Calculated properties

Calculations on rhombohedral ordered In2Se0.5S0.5 in No. 166 (at 4 GPa) with DFT-HSE06 yield a mean atomic volume of 24.2 Å³ per atom.
Calculations on Zr3Rh2Pt in P4/mmm with DFT-r2SCAN (remark: doubtful) yield a DOS near EF (about ±0.2 eV) of 0.981 states/eV per atom.
Calculations on hexagonal AlC2HfW2 in No. 194 with DFT-r2SCAN yield a mean atomic volume of 12.9 Å³ per atom.
With DFT-HSE06, we obtain for Cr5Al in C2/m a mean atomic volume of 11.6 Å³ per atom.
Calculations on trigonal Ag2CrFS2 in No. 164 (parallel spins) with M06-SX yield a magnetic moment of 0.50 μB/atom.
With DFT-r2SCAN, we obtain for AsTe in Fm-3m a DOS near EF (about ±0.2 eV) of 0.480 states/eV per atom and a mean Fermi speed of 15.95 10⁵ m/s.
With DFT-PBEsol, we obtain for monoclinic Mo4N3 in No. 12 a formation energy per atom of -0.46 eV per atom.
With DFT-r2SCAN, we obtain for orthorhombic InNaTe in No. 63 a density of 4.596 g/cm³, a mean distance to the closest neighbouring atom of 2.985 Å, a unit-cell edge length a of 4.226 Å, a unit-cell parameter b of 17.78 Å, a length of lattice vector c of 5.104 Å and a ⟨dNN⟩ (Na site, 8-fold coordination) of 3.412 Å.